r²SCAN run on amorphous InGaZnO4 with a low mass density of 5.53 g cm⁻³, Zn atom (bonded to 6 O; 3.95 Å from the defect) at an O vacancy (charge 0; the missing O was bonded to 2 In and 1 Ga; nearest metals Ga at 1.8 Å, In at 1.8 Å, In at 2.7 Å, Ga at 2.9 Å and Zn at 3.3 Å) (remark: such values missed their lab check; a learned potential made the glass) finished: ⁶⁷Zn quadrupole coupling C_Q (eQV_zz/h) = -28.7 MHz, EFG asymmetry parameter η = 0.75